formula	symmetry	functional	width of the fully spin-polarized energy window below the VBM [eV]	onset of opposite-spin states above the bottom of the conduction band [eV]
triclinic C$_{26}$H$_{30}$Co$_{2}$N$_{16}$O$_{6}$	P$\bar{1}$, #2	r2SCAN+rVV10	0.25	0.00
monoclinic vanadium(III) oxyfluoride	P2$_{1}$/c, #14	r2SCAN+U	2.59	1.41
tetragonal Rb$_{2}$MnBr$_{5}$	I4mm, #107	r2SCAN+U+rVV10	0.35	2.74
RbBe2UCl8	R-3	r2SCAN+U	1.86	0.72
trigonal CeMgInBr$_{6}$	P$\bar{3}$1c, #163	r2SCAN+U	0.15	0.85
K2VS2F	P-3m1	DFT-r2SCAN	0.67	0.93
triclinic C$_{14}$H$_{26}$NiO$_{6}$	P$\bar{1}$, #2	r2SCAN+rVV10	0.34	0.00
rhombohedral Ba$_{3}$CeCrS$_{6}$	R$\bar{3}$c, #167	r2SCAN+rVV10	1.82	0.06